Calculated properties

r2SCAN+D3(BJ) run on calcium pyroniobate (C2/m, #12), bismuth atom occupying a calcium lattice site, sublattice concentration 1/6 (remark: doubtful: the result may have an error that comes from the set-up or the analysis) finished: largest atomic spin magnetic moment = 0.182 μ_B
HSE run on Ca6VO8 (Fm-3m, #225) finished: largest atomic spin magnetic moment = 0.875 μ_B
r²SCAN run on MnCr2O8 (P-3, #147), sheet, number of layers: 1 finished: largest atomic spin magnetic moment = 2.522 μ_B
DFT-LDA run on Li2TlMnBr6 (P-1, #2), (100) slab, 20.8 Å thick finished: largest atomic spin magnetic moment = 3.719 μ_B